Relaxed structures from a DFT study of the reaction Sn-O-H* + ZrCl4 → Sn-O-ZrCl3* + HCl (next cycle's ligand exchange; following O-H* + SnCl4 → O-SnCl3* + HCl and then O-SnCl3* + H2O → O-SnCl2(OH)* + HCl and then O-SnCl2(OH)* + H2O → O-SnCl(OH)2* + HCl and then O-SnCl(OH)2* + H2O → O-Sn(OH)3* + HCl; the grafted Sn is bonded to one O and one OH of the surface) on α-cristobalite SiO2(101) with 4.9 single silanols per nm²

They can include metastable forms, forms that only their symmetry keeps from distorting, and reference structures, such as a clean host or a free molecule. Many lattices were held, and may come from another functional. Learned potentials proposed many of the starting structures, and made any amorphous part.

A slab (4 Cl, 18 H, 67 O, 32 Si, 1 Sn and 1 Zr atoms), relaxed in r2SCAN+rVV10 with the first 40 atoms held:
123
Lattice="12.8567 0 0 -2.0524 12.6918 0 0 0 27.5" pbc="T T F"
H 7.08 2.814 6
H 3.353 5.987 6
H -0.375 9.16 6
H 8.755 12.333 6
H 1.73 0.184 6.474
H 10.859 3.357 6.474
H 7.132 6.53 6.474
H 3.405 9.703 6.474
O 5.86 1.102 7.332
O 2.133 4.275 7.332
O 11.262 7.448 7.332
O 7.535 10.621 7.332
Si 6.589 2.542 7.355
Si 2.862 5.715 7.355
Si -0.866 8.888 7.355
Si 8.264 12.061 7.355
Si 2.254 0.294 7.843
O 9.266 0.518 7.774
Si 11.383 3.467 7.843
O 5.539 3.691 7.774
Si 7.656 6.64 7.843
O 1.812 6.864 7.774
Si 3.929 9.813 7.843
O 10.942 10.037 7.774
O 0 2.816 7.898
O 9.129 5.989 7.898
O 5.402 9.162 7.898
O 1.675 12.335 7.898
Si 5.232 0.017 8.345
O 2.383 1.84 8.29
Si 1.505 3.19 8.345
O 11.512 5.013 8.29
Si 10.634 6.363 8.345
O 7.785 8.186 8.29
Si 6.907 9.536 8.345
O 4.058 11.358 8.29
O 7.806 2.577 8.414
O 4.078 5.75 8.414
O 0.351 8.923 8.414
O 9.48 12.096 8.414
Si 9.105 1.719 8.847
Si 1.646 8.066 8.85
Si 10.775 11.238 8.844
O 10.409 2.672 8.865
Si 5.38 4.894 8.854
O 6.681 5.849 8.865
O 2.955 9.015 8.869
O -0.772 12.188 8.868
O 5.343 0.647 9.819
O 1.545 3.787 9.85
O 10.668 6.997 9.829
O 6.889 10.156 9.847
O 8.906 1.12 10.33
O 1.402 7.508 10.345
O 10.531 10.656 10.327
O 5.201 4.326 10.358
Si 4.698 0.308 11.245
O 9.3 5.275 11.246
O 1.905 11.563 11.164
O 0.122 2.095 11.269
Si 0.925 3.497 11.312
Si 10.059 6.703 11.295
O 5.586 8.43 11.323
Si 6.348 9.859 11.344
O 3.611 1.472 11.549
O -0.059 4.702 11.712
O 9.03 7.879 11.689
Si 9.467 1.306 11.837
Si -1.728 10.798 11.819
O 5.309 11.011 11.828
Si 5.74 4.477 11.881
O 3.444 6.99 11.916
Si 1.971 7.636 11.852
O -0.247 10.152 11.853
O 10.92 0.616 11.988
O 7.215 3.855 12.046
O 9.623 2.863 12.222
Si 12.445 1.011 12.349
O 2.109 9.186 12.328
Si 1.257 10.559 12.262
O -1.58 12.349 12.263
O 5.824 0.353 12.398
O 2.114 3.437 12.422
Si 8.758 4.223 12.36
O 5.806 6.015 12.359
O 11.249 6.707 12.387
Si 4.942 7.381 12.384
O 7.565 9.887 12.402
Si 3.469 2.616 12.676
O 8.427 0.572 12.826
O 4.712 3.615 12.801
Si -0.302 5.865 12.816
Si 8.877 9.034 12.821
O 10.167 10.012 12.839
Si 5.123 12.257 12.848
O 0.986 6.846 12.856
O 1.287 11.366 13.67
O -0.241 1.693 13.812
O 8.876 4.857 13.845
H 3.213 0.77 13.867
O 5.001 7.985 13.884
O 3.39 1.708 14.081
H 9.756 4.941 14.233
H 4.324 8.622 14.167
O -0.651 5.245 14.271
O 8.771 8.44 14.317
O 4.929 11.819 14.403
H 8.108 7.768 14.499
H 0.018 1.142 14.556
H -0.041 4.616 14.673
H 4.604 10.931 14.653
O 3.345 9.847 15.291
Sn 1.71 10.992 15.549
H 3.668 12.625 15.469
Cl 5.882 2.981 15.851
O 2.779 12.688 15.896
H 3.413 9.221 16.024
Cl 2.222 3.644 16.158
Cl -0.099 12.683 16.216
Zr 3.856 1.915 16.325
O 0.886 9.656 16.697
H 0.045 9.958 17.062
Cl 3.94 1.666 18.655

A slab (4 Cl, 18 H, 67 O, 32 Si, 1 Sn and 1 Zr atoms), relaxed in r2SCAN+rVV10 with the first 40 atoms held:
123
Lattice="12.8567 0 0 -2.0524 12.6918 0 0 0 27.5" pbc="T T F"
H 7.08 2.814 6
H 3.353 5.987 6
H -0.375 9.16 6
H 8.755 12.333 6
H 1.73 0.184 6.474
H 10.859 3.357 6.474
H 7.132 6.53 6.474
H 3.405 9.703 6.474
O 5.86 1.102 7.332
O 2.133 4.275 7.332
O 11.262 7.448 7.332
O 7.535 10.621 7.332
Si 6.589 2.542 7.355
Si 2.862 5.715 7.355
Si -0.866 8.888 7.355
Si 8.264 12.061 7.355
Si 2.254 0.294 7.843
O 9.266 0.518 7.774
Si 11.383 3.467 7.843
O 5.539 3.691 7.774
Si 7.656 6.64 7.843
O 1.812 6.864 7.774
Si 3.929 9.813 7.843
O 10.942 10.037 7.774
O 0 2.816 7.898
O 9.129 5.989 7.898
O 5.402 9.162 7.898
O 1.675 12.335 7.898
Si 5.232 0.017 8.345
O 2.383 1.84 8.29
Si 1.505 3.19 8.345
O 11.512 5.013 8.29
Si 10.634 6.363 8.345
O 7.785 8.186 8.29
Si 6.907 9.536 8.345
O 4.058 11.358 8.29
O 7.806 2.577 8.414
O 4.078 5.75 8.414
O 0.351 8.923 8.414
O 9.48 12.096 8.414
Si 9.103 1.718 8.85
O 10.408 2.671 8.867
Si 5.379 4.893 8.85
O 6.681 5.849 8.866
Si 1.651 8.068 8.853
O 2.956 9.021 8.866
Si 10.78 11.239 8.851
O -0.772 12.194 8.866
O 5.322 0.678 9.805
O 1.522 3.789 9.848
O 10.641 6.986 9.836
O 6.901 10.17 9.834
O 8.884 1.12 10.336
O 5.186 4.306 10.341
O 10.583 10.669 10.348
O 1.451 7.522 10.36
O 1.821 11.636 11.132
Si 4.616 0.379 11.208
O 0.027 2.167 11.288
Si 0.867 3.55 11.306
O 9.24 5.319 11.301
Si 10.016 6.742 11.306
O 5.54 8.468 11.299
Si 6.307 9.89 11.308
O 3.558 1.561 11.507
O -0.078 4.799 11.668
O 9.001 7.947 11.666
O 5.258 11.07 11.712
Si 9.42 1.315 11.852
Si 5.701 4.482 11.867
Si 1.971 7.701 11.884
Si -1.745 10.862 11.867
O 10.868 0.636 12.034
O -0.26 10.245 12.026
O 7.167 3.844 12.067
O 3.435 7.054 12.062
O 9.562 2.873 12.23
O 5.803 6.033 12.287
O 2.116 9.265 12.307
Si 1.274 10.645 12.304
O -1.622 12.425 12.272
O 5.752 0.423 12.364
Si 12.388 1.075 12.384
O 2.044 3.486 12.427
Si 8.703 4.237 12.387
O 11.198 6.753 12.406
Si 4.973 7.413 12.405
O 7.495 9.947 12.397
Si 3.398 2.667 12.68
Si 5.027 12.286 12.742
O 8.361 0.562 12.836
O 4.655 3.657 12.795
Si -0.328 5.933 12.805
Si 8.819 9.094 12.806
O 10.101 10.078 12.844
O 0.937 6.941 12.859
O 1.503 11.467 13.686
H 3.313 0.755 13.823
O 12.524 1.754 13.844
O 8.803 4.822 13.892
O 5.233 8.004 13.885
O 3.307 1.711 14.042
O -0.648 5.278 14.25
O 4.644 11.699 14.248
H 9.679 4.997 14.258
O 8.654 8.485 14.29
H 4.585 8.557 14.367
H 7.85 7.987 14.475
H 0.104 1.292 14.572
H 5.211 11.002 14.607
H 0.005 4.7 14.659
Sn 2.469 11.164 15.389
O 3.702 9.613 15.481
H 6.527 1.726 15.696
Cl 6.128 2.952 15.7
Cl 2.857 4.129 15.719
O 4.696 0.312 15.995
H 3.335 9.013 16.146
Zr 3.545 1.869 16.332
Cl 1.467 0.648 16.428
O 1.21 10.302 16.611
H 0.488 10.888 16.872
Cl 3.951 2.226 18.62

A slab (4 Cl, 18 H, 67 O, 32 Si, 1 Sn and 1 Zr atoms), relaxed in r2SCAN+rVV10 with the first 40 atoms held:
123
Lattice="12.8567 0 0 -2.0524 12.6918 0 0 0 27.5" pbc="T T F"
H 7.08 2.814 6
H 3.353 5.987 6
H -0.375 9.16 6
H 8.755 12.333 6
H 1.73 0.184 6.474
H 10.859 3.357 6.474
H 7.132 6.53 6.474
H 3.405 9.703 6.474
O 5.86 1.102 7.332
O 2.133 4.275 7.332
O 11.262 7.448 7.332
O 7.535 10.621 7.332
Si 6.589 2.542 7.355
Si 2.862 5.715 7.355
Si -0.866 8.888 7.355
Si 8.264 12.061 7.355
Si 2.254 0.294 7.843
O 9.266 0.518 7.774
Si 11.383 3.467 7.843
O 5.539 3.691 7.774
Si 7.656 6.64 7.843
O 1.812 6.864 7.774
Si 3.929 9.813 7.843
O 10.942 10.037 7.774
O 0 2.816 7.898
O 9.129 5.989 7.898
O 5.402 9.162 7.898
O 1.675 12.335 7.898
Si 5.232 0.017 8.345
O 2.383 1.84 8.29
Si 1.505 3.19 8.345
O 11.512 5.013 8.29
Si 10.634 6.363 8.345
O 7.785 8.186 8.29
Si 6.907 9.536 8.345
O 4.058 11.358 8.29
O 7.806 2.577 8.414
O 4.078 5.75 8.414
O 0.351 8.923 8.414
O 9.48 12.096 8.414
Si 1.651 8.065 8.847
Si 9.107 1.72 8.851
O 10.408 2.675 8.868
Si 5.379 4.891 8.854
O 6.679 5.851 8.866
O 2.955 9.021 8.866
Si 10.781 11.235 8.854
O -0.776 12.195 8.864
O 5.238 0.68 9.817
O 1.493 3.836 9.824
O 10.661 7.013 9.819
O 6.928 10.188 9.823
O 1.467 7.464 10.334
O 10.6 10.63 10.341
O 8.923 1.14 10.353
O 5.198 4.311 10.352
O 9.224 5.341 11.238
O 1.709 11.729 11.214
Si 4.547 0.448 11.256
O 0.108 2.195 11.328
Si 0.871 3.624 11.3
Si 10.003 6.763 11.265
O 5.509 8.515 11.251
Si 6.288 9.934 11.275
O 3.573 1.667 11.638
O -0.147 4.834 11.649
O 8.972 7.963 11.6
O 5.251 11.128 11.629
Si 9.449 1.356 11.872
Si 5.699 4.51 11.882
Si 1.967 7.723 11.851
Si -1.75 10.844 11.869
O 10.901 0.716 12.112
O 7.175 3.9 12.108
O 3.431 7.08 12.098
O -0.282 10.217 12.104
O 5.83 6.084 12.243
O 2.131 9.296 12.153
O -1.629 12.414 12.205
O 9.557 2.916 12.254
Si 4.976 7.441 12.341
Si 1.26 10.649 12.35
O 5.746 0.435 12.358
Si 12.45 1.093 12.409
O 2.072 3.69 12.375
Si 8.716 4.291 12.368
O 11.159 6.794 12.391
O 7.452 9.972 12.394
Si 8.769 9.09 12.748
Si 5.037 12.326 12.68
O 8.379 0.576 12.832
Si 3.351 2.794 12.797
Si -0.347 5.982 12.779
O 0.913 6.998 12.836
O 10.051 10.07 12.831
O 4.666 3.748 12.857
O 8.925 4.963 13.838
O 5.155 8.105 13.832
O 1.554 11.301 13.781
O -0.249 1.651 13.915
H 0.648 1.826 14.235
O 2.953 2.153 14.216
H 9.803 4.861 14.231
O -0.62 5.312 14.228
H 6.037 8.085 14.233
O 8.395 8.382 14.166
O 4.696 11.649 14.178
H 8.801 7.529 14.362
H 3.542 1.544 14.719
H 3.914 8.852 14.681
H 5.408 11.51 14.822
H -0.042 5.548 14.963
O 3.128 9.207 15.167
Sn 2.767 11.252 15.32
O 4.455 0.474 15.675
H 5.015 0.825 16.377
Cl 1.139 6.75 16.694
O 1.512 10.275 16.669
Zr 2.676 8.49 17.117
Cl 4.443 11.102 17.124
Cl 4.753 7.369 17.179
H 1.155 10.781 17.408
Cl 2.31 9.014 19.393

A slab (4 Cl, 18 H, 67 O, 32 Si, 1 Sn and 1 Zr atoms), relaxed in r2SCAN+rVV10 with the first 40 atoms held:
123
Lattice="12.8567 0 0 -2.0524 12.6918 0 0 0 27.5" pbc="T T F"
H 7.08 2.814 6
H 3.353 5.987 6
H -0.375 9.16 6
H 8.755 12.333 6
H 1.73 0.184 6.474
H 10.859 3.357 6.474
H 7.132 6.53 6.474
H 3.405 9.703 6.474
O 5.86 1.102 7.332
O 2.133 4.275 7.332
O 11.262 7.448 7.332
O 7.535 10.621 7.332
Si 6.589 2.542 7.355
Si 2.862 5.715 7.355
Si -0.866 8.888 7.355
Si 8.264 12.061 7.355
Si 2.254 0.294 7.843
O 9.266 0.518 7.774
Si 11.383 3.467 7.843
O 5.539 3.691 7.774
Si 7.656 6.64 7.843
O 1.812 6.864 7.774
Si 3.929 9.813 7.843
O 10.942 10.037 7.774
O 0 2.816 7.898
O 9.129 5.989 7.898
O 5.402 9.162 7.898
O 1.675 12.335 7.898
Si 5.232 0.017 8.345
O 2.383 1.84 8.29
Si 1.505 3.19 8.345
O 11.512 5.013 8.29
Si 10.634 6.363 8.345
O 7.785 8.186 8.29
Si 6.907 9.536 8.345
O 4.058 11.358 8.29
O 7.806 2.577 8.414
O 4.078 5.75 8.414
O 0.351 8.923 8.414
O 9.48 12.096 8.414
Si 1.653 8.069 8.85
Si 9.108 1.719 8.853
O 10.408 2.676 8.866
Si 5.376 4.889 8.851
O 6.678 5.847 8.868
O 2.957 9.022 8.868
Si 10.781 11.238 8.851
O -0.772 12.194 8.865
O 5.234 0.671 9.823
O 1.537 3.848 9.812
O 10.631 7 9.829
O 6.925 10.169 9.83
O 5.162 4.282 10.331
O 10.594 10.655 10.344
O 8.938 1.13 10.353
O 1.47 7.512 10.358
O 0.095 2.166 11.215
O 1.814 11.627 11.213
Si 4.569 0.396 11.265
Si 0.87 3.588 11.252
O 9.212 5.355 11.303
Si 9.996 6.774 11.297
O 5.53 8.484 11.285
Si 6.309 9.902 11.292
O -0.155 4.788 11.581
O 5.261 11.097 11.639
O 3.533 1.561 11.663
O 8.992 7.988 11.655
Si 9.45 1.356 11.876
Si 5.673 4.456 11.858
Si 1.954 7.661 11.891
Si -1.744 10.873 11.864
O 7.149 3.836 12.042
O 10.913 0.737 12.136
O 3.437 7.067 12.127
O -0.274 10.236 12.069
O 5.792 6.019 12.242
O -1.602 12.442 12.218
O 9.546 2.917 12.251
O 5.768 0.432 12.365
Si 12.468 1.12 12.364
O 2.038 3.613 12.364
Si 8.666 4.271 12.383
O 11.19 6.794 12.385
Si 5 7.411 12.381
O 2.067 9.218 12.367
O 7.472 9.968 12.405
Si 1.254 10.64 12.382
Si 5.05 12.301 12.682
O 8.392 0.553 12.827
Si 3.326 2.728 12.787
O 4.644 3.671 12.826
Si -0.378 5.891 12.751
O 0.922 6.862 12.84
Si 8.808 9.127 12.805
O 10.076 10.124 12.843
O -0.145 1.796 13.823
O 5.334 8.106 13.808
O 1.504 11.376 13.784
O 8.736 4.875 13.882
H 0.767 1.768 14.155
O 2.923 2.125 14.225
H 9.605 5.085 14.245
O -0.739 5.162 14.153
H 2.667 8.999 14.182
O 4.676 11.628 14.176
H -0.365 4.29 14.326
O 8.655 8.504 14.285
H 7.843 8.019 14.466
H 5.014 7.74 14.648
H 5.329 11.045 14.593
H 3.547 1.575 14.75
O 3.017 9.296 15.041
Sn 2.732 11.329 15.323
O 4.549 0.558 15.69
H 5.182 0.905 16.329
Cl 0.963 6.997 16.413
O 1.464 10.401 16.699
Cl 4.584 7.207 16.866
Zr 2.595 8.54 17.015
Cl 4.395 10.858 17.094
H 1.169 10.894 17.473
Cl 2.305 8.853 19.335

A slab (4 Cl, 18 H, 67 O, 32 Si, 1 Sn and 1 Zr atoms), relaxed in r2SCAN+rVV10 with the first 40 atoms held:
123
Lattice="12.8567 0 0 -2.0524 12.6918 0 0 0 27.5" pbc="T T F"
H 7.08 2.814 6
H 3.353 5.987 6
H -0.375 9.16 6
H 8.755 12.333 6
H 1.73 0.184 6.474
H 10.859 3.357 6.474
H 7.132 6.53 6.474
H 3.405 9.703 6.474
O 5.86 1.102 7.332
O 2.133 4.275 7.332
O 11.262 7.448 7.332
O 7.535 10.621 7.332
Si 6.589 2.542 7.355
Si 2.862 5.715 7.355
Si -0.866 8.888 7.355
Si 8.264 12.061 7.355
Si 2.254 0.294 7.843
O 9.266 0.518 7.774
Si 11.383 3.467 7.843
O 5.539 3.691 7.774
Si 7.656 6.64 7.843
O 1.812 6.864 7.774
Si 3.929 9.813 7.843
O 10.942 10.037 7.774
O 0 2.816 7.898
O 9.129 5.989 7.898
O 5.402 9.162 7.898
O 1.675 12.335 7.898
Si 5.232 0.017 8.345
O 2.383 1.84 8.29
Si 1.505 3.19 8.345
O 11.512 5.013 8.29
Si 10.634 6.363 8.345
O 7.785 8.186 8.29
Si 6.907 9.536 8.345
O 4.058 11.358 8.29
O 7.806 2.577 8.414
O 4.078 5.75 8.414
O 0.351 8.923 8.414
O 9.48 12.096 8.414
Si 1.651 8.067 8.847
Si 9.108 1.72 8.852
O 10.408 2.676 8.867
Si 5.377 4.891 8.853
O 6.679 5.847 8.866
O 2.955 9.021 8.869
Si 10.781 11.238 8.851
O -0.773 12.194 8.865
O 5.239 0.667 9.826
O 1.535 3.844 9.815
O 10.631 7.001 9.829
O 6.931 10.169 9.83
O 5.17 4.298 10.34
O 1.454 7.495 10.346
O 10.598 10.652 10.344
O 8.938 1.131 10.352
O 0.092 2.172 11.226
O 1.791 11.642 11.215
Si 4.567 0.399 11.266
Si 0.871 3.592 11.258
O 9.218 5.354 11.302
Si 9.996 6.775 11.296
O 5.528 8.473 11.263
Si 6.304 9.891 11.285
O -0.15 4.795 11.591
O 5.255 11.088 11.627
O 3.55 1.579 11.663
O 8.989 7.988 11.653
Si 9.45 1.356 11.875
Si 5.679 4.483 11.869
Si 1.951 7.657 11.873
Si -1.747 10.871 11.866
O 10.912 0.738 12.138
O 7.15 3.852 12.06
O 3.43 7.054 12.094
O -0.279 10.234 12.085
O -1.604 12.441 12.214
O 9.54 2.915 12.254
O 5.808 6.045 12.251
O 2.07 9.214 12.325
O 5.762 0.41 12.374
Si 12.467 1.119 12.368
O 2.038 3.615 12.373
Si 8.672 4.277 12.39
O 11.19 6.8 12.386
Si 4.981 7.421 12.378
O 7.458 9.959 12.408
Si 1.257 10.627 12.371
Si 5.054 12.29 12.671
O 8.391 0.545 12.821
Si 3.337 2.742 12.79
O 4.643 3.697 12.831
Si -0.376 5.904 12.755
O 0.923 6.876 12.844
Si 8.8 9.123 12.805
O 10.064 10.127 12.841
O -0.147 1.781 13.833
O 5.274 8.069 13.833
O 1.534 11.324 13.79
O 8.761 4.884 13.886
H 0.767 1.758 14.16
O 2.943 2.123 14.225
H 9.636 5.087 14.243
O -0.74 5.187 14.163
O 4.706 11.603 14.171
O 8.648 8.5 14.284
H -0.329 4.34 14.37
H 4.548 8.35 14.415
H 2.432 8.897 14.414
H 7.842 8.009 14.476
H 5.409 11.108 14.619
H 3.575 1.57 14.736
O 3.043 9.21 15.103
Sn 2.775 11.297 15.311
O 4.61 0.536 15.646
H 5.237 0.889 16.287
Cl 0.985 7.055 16.51
O 1.471 10.449 16.685
Cl 4.415 10.83 17.1
Zr 2.573 8.615 17.208
Cl 4.532 7.312 17.35
H 1.113 10.996 17.395
Cl 2.042 9.089 19.453

A slab (4 Cl, 18 H, 67 O, 32 Si, 1 Sn and 1 Zr atoms), relaxed in r2SCAN+rVV10 with the first 40 atoms held:
123
Lattice="12.8567 0 0 -2.0524 12.6918 0 0 0 27.5" pbc="T T F"
H 7.08 2.814 6
H 3.353 5.987 6
H -0.375 9.16 6
H 8.755 12.333 6
H 1.73 0.184 6.474
H 10.859 3.357 6.474
H 7.132 6.53 6.474
H 3.405 9.703 6.474
O 5.86 1.102 7.332
O 2.133 4.275 7.332
O 11.262 7.448 7.332
O 7.535 10.621 7.332
Si 6.589 2.542 7.355
Si 2.862 5.715 7.355
Si -0.866 8.888 7.355
Si 8.264 12.061 7.355
Si 2.254 0.294 7.843
O 9.266 0.518 7.774
Si 11.383 3.467 7.843
O 5.539 3.691 7.774
Si 7.656 6.64 7.843
O 1.812 6.864 7.774
Si 3.929 9.813 7.843
O 10.942 10.037 7.774
O 0 2.816 7.898
O 9.129 5.989 7.898
O 5.402 9.162 7.898
O 1.675 12.335 7.898
Si 5.232 0.017 8.345
O 2.383 1.84 8.29
Si 1.505 3.19 8.345
O 11.512 5.013 8.29
Si 10.634 6.363 8.345
O 7.785 8.186 8.29
Si 6.907 9.536 8.345
O 4.058 11.358 8.29
O 7.806 2.577 8.414
O 4.078 5.75 8.414
O 0.351 8.923 8.414
O 9.48 12.096 8.414
Si 1.652 8.069 8.85
Si 9.108 1.719 8.854
O 10.408 2.676 8.866
Si 5.376 4.89 8.852
O 6.678 5.847 8.868
O 2.957 9.021 8.868
Si 10.781 11.238 8.85
O -0.773 12.194 8.865
O 5.236 0.67 9.824
O 1.532 3.846 9.814
O 10.63 7.002 9.828
O 6.931 10.166 9.832
O 5.163 4.289 10.334
O 10.595 10.646 10.339
O 8.94 1.129 10.353
O 1.464 7.514 10.358
O 0.089 2.171 11.227
O 1.813 11.626 11.212
Si 4.57 0.393 11.266
Si 0.869 3.591 11.258
O 9.221 5.348 11.298
Si 9.995 6.772 11.295
O 5.534 8.478 11.281
Si 6.313 9.896 11.292
O -0.151 4.794 11.593
O 5.264 11.091 11.634
O 3.537 1.56 11.665
O 8.985 7.98 11.655
Si 9.45 1.349 11.878
Si 5.675 4.459 11.862
Si 1.956 7.663 11.888
Si -1.742 10.868 11.858
O 7.152 3.84 12.042
O 10.913 0.731 12.139
O 3.437 7.061 12.112
O -0.273 10.229 12.065
O -1.598 12.438 12.201
O 9.544 2.91 12.254
O 5.793 6.02 12.256
O 5.769 0.425 12.367
Si 12.468 1.112 12.367
O 2.042 3.613 12.367
Si 8.672 4.268 12.382
O 11.191 6.802 12.382
Si 4.995 7.412 12.378
O 2.073 9.219 12.367
O 7.47 9.959 12.411
Si 1.254 10.637 12.38
Si 5.05 12.291 12.68
O 8.39 0.545 12.826
Si 3.33 2.728 12.788
O 4.648 3.669 12.827
Si -0.377 5.904 12.755
O 0.926 6.869 12.844
Si 8.811 9.121 12.805
O 10.076 10.123 12.837
O -0.141 1.763 13.836
O 5.312 8.119 13.804
O 1.498 11.374 13.784
O 8.747 4.88 13.878
H 0.774 1.745 14.159
O 2.928 2.124 14.227
H 9.622 5.064 14.243
O -0.755 5.195 14.163
H 2.651 8.992 14.205
O 4.677 11.602 14.168
O 8.679 8.5 14.288
H -0.305 4.378 14.408
H 7.911 7.949 14.467
H 5.304 10.956 14.532
H 4.997 7.751 14.645
H 3.557 1.578 14.749
O 3.014 9.298 15.055
Sn 2.73 11.33 15.32
O 4.573 0.564 15.675
H 5.199 0.903 16.324
Cl 0.978 7.015 16.437
O 1.456 10.419 16.701
Cl 4.587 7.236 16.911
Zr 2.598 8.571 17.049
Cl 4.381 10.86 17.107
H 1.149 10.922 17.465
Cl 2.276 8.89 19.363

A slab (3 Cl, 17 H, 67 O, 32 Si, 1 Sn and 1 Zr atoms), relaxed in r2SCAN+rVV10 with the first 40 atoms held:
121
Lattice="12.8567 0 0 -2.0524 12.6918 0 0 0 27.5" pbc="T T F"
H 7.08 2.814 6
H 3.353 5.987 6
H -0.375 9.16 6
H 8.755 12.333 6
H 1.73 0.184 6.474
H 10.859 3.357 6.474
H 7.132 6.53 6.474
H 3.405 9.703 6.474
O 5.86 1.102 7.332
O 2.133 4.275 7.332
O 11.262 7.448 7.332
O 7.535 10.621 7.332
Si 6.589 2.542 7.355
Si 2.862 5.715 7.355
Si -0.866 8.888 7.355
Si 8.264 12.061 7.355
Si 2.254 0.294 7.843
O 9.266 0.518 7.774
Si 11.383 3.467 7.843
O 5.539 3.691 7.774
Si 7.656 6.64 7.843
O 1.812 6.864 7.774
Si 3.929 9.813 7.843
O 10.942 10.037 7.774
O 0 2.816 7.898
O 9.129 5.989 7.898
O 5.402 9.162 7.898
O 1.675 12.335 7.898
Si 5.232 0.017 8.345
O 2.383 1.84 8.29
Si 1.505 3.19 8.345
O 11.512 5.013 8.29
Si 10.634 6.363 8.345
O 7.785 8.186 8.29
Si 6.907 9.536 8.345
O 4.058 11.358 8.29
O 7.806 2.577 8.414
O 4.078 5.75 8.414
O 0.351 8.923 8.414
O 9.48 12.096 8.414
Si 1.648 8.067 8.844
Si 10.778 11.237 8.848
Si 9.105 1.717 8.855
O 10.408 2.671 8.868
Si 5.379 4.894 8.857
O 6.683 5.847 8.866
O 2.956 9.018 8.868
O -0.774 12.191 8.866
O 5.267 0.667 9.827
O 1.506 3.81 9.839
O 10.654 7 9.826
O 6.981 10.17 9.825
O 1.422 7.484 10.329
O 10.568 10.633 10.327
O 8.903 1.128 10.351
O 5.187 4.349 10.367
O 5.608 8.411 11.196
O 1.781 11.643 11.162
Si 4.594 0.377 11.261
O 0.116 2.133 11.308
Si 0.895 3.553 11.314
O 9.322 5.264 11.269
Si 10.05 6.714 11.292
Si 6.365 9.836 11.27
O 5.286 11.004 11.611
O 3.602 1.564 11.682
O -0.117 4.751 11.702
O 8.991 7.877 11.67
Si 1.982 7.67 11.832
Si -1.749 10.82 11.841
Si 9.434 1.287 11.875
Si 5.704 4.508 11.897
O 3.452 7.02 11.952
O -0.274 10.17 11.988
O 10.898 0.648 12.062
O 7.187 3.898 12.059
O 2.139 9.235 12.225
O -1.605 12.38 12.218
O 9.528 2.834 12.31
Si 4.966 7.435 12.324
Si 1.252 10.588 12.279
O 5.778 0.322 12.384
Si 12.436 1.043 12.388
O 2.089 3.564 12.402
Si 8.729 4.238 12.38
O 5.799 6.054 12.37
O 11.238 6.77 12.379
O 7.499 9.878 12.413
Si 5.065 12.182 12.672
O 8.385 0.462 12.825
Si 3.398 2.718 12.817
O 4.702 3.676 12.848
Si -0.303 5.924 12.804
O 0.971 6.924 12.839
Si 8.838 9.031 12.806
O 10.091 10.05 12.825
O 5.093 8.308 13.694
O 1.441 11.289 13.722
O 12.526 1.614 13.896
O 8.865 4.907 13.857
O 4.704 11.4 14.128
H 0.531 1.873 14.244
H 9.75 4.923 14.244
H 5.061 10.488 14.197
O 3.071 2.091 14.266
O -0.554 5.247 14.254
O 8.716 8.401 14.286
H 8.323 7.526 14.369
H 4.594 8.024 14.476
H 3.746 1.599 14.765
H -0.333 5.793 15.022
Sn 2.705 11.239 15.188
O 4.868 0.423 15.721
Cl 3.127 6.451 15.695
O 3.508 9.539 15.73
H 5.75 0.72 15.971
Cl -0.111 7.821 16.254
O 1.343 10.47 16.549
H 0.397 10.652 16.492
Zr 2.19 8.42 16.697
Cl 2.721 8.333 18.976
